First-principles data

Calculations on the reaction Si-N + NH3 → Si-NH2 + H-N of one molecule with one Si-N bond in SiBCN glass (H atomic fraction 8%, model stoichiometry Si₂₈B₂₄N₅₄C₈H₁₀) (attack on Si bonded to 4 N, cleaving one typical 1.75 Å bond to N that links 3 Si, at 99° and 125° to that bond) with r2SCAN+rVV10 (remark: not checked against measurements; the glass is a bond-switching model; this glass's gap and easiest reactions may be those of defects) yield an energy of the molecule beside the bond before it reacts (relative to the free gas and the empty glass) of -0.65 eV.